Simulation summary

ordered Ga0.5Al0.5Se, two-dimensional structure by r2SCAN meta-GGA (remark: doubtful) → electron affinity 3.34 eV
TiAgAl2 (I-4m2, #119), (100) slab, 3.9 Å film by PBEsol+SOC → density of states within about 0.2 eV of the Fermi energy 1.286 states/eV per atom
RuNi2Cu2 (R-3m, #166), (10-11) slab, 6.6 Å film by r2SCAN+SOC → work function φ 4.70 eV
CeNiZn (P-62m, #189), Ni_Ce^×, 27-atom cell by r2SCAN meta-GGA → mean outward relaxation of the nearest neighbours around the defect -0.195 angstrom, maximum atomic displacement in the host lattice 0.784 angstrom
CmAs (Fm-3m, #225), (001) slab, 11.6 Å film by optB86b-vdW+SOC → work function φ 3.95 eV
Cs2KIrF6 (Fm-3m, #225) by DFT (PBEsol) → K_0 39 GPa
LiTaO3 (Cmcm), (010) surface, 15.1 Å film by DFT (PBEsol) → surface formation energy 3.14 J/m2
RhTeBr (P3m1, #156), two-dimensional structure, 1 layer by evGW0@PBEsol → calculated direct band gap 2.822 eV
BeZnGe2As4 (I-42m), Se substituting for As, 1 in 16 by r2SCAN meta-GGA → unit-cell edge length a 5.579 angstrom, unit-cell parameter c 10.93 angstrom, average bond length at the dopant site (4 nearest neighbors) 2.473 angstrom, atomic volume change ΔΩ/Ω_0 0.992 %
Ce2Si7 (Cmmm, #65) by HSE06 hybrid DFT (remark: doubtful: it includes the strain energy of another functional's geometry) → heat of formation -0.34 eV per atom
RbK2Cl3 (Immm) by r2SCAN meta-GGA → heat of formation -2.22 eV per atom
Sr3Ni4Sb4 (I-42m, #121) by PBEsol+DMFT → largest paramagnetic-state d-shell local moment at long times 0.102 μB, largest instantaneous d-electron local moment 0.965 μB